r2SCAN, at 300 K with vibrations gives La2W3O12 (C2/c, No. 15) a volume at 300 K with vibrations by r2SCAN of 15.35 Å³ per atom.